Fe2Pt3 in R-3m, no spin / r2SCAN+rVV10 / theoretical band-gap energy 0.00 eV
MoO2 (molybdenum dioxide), 2D sheet / HSE / theoretical minimum vertical band gap 2.667 eV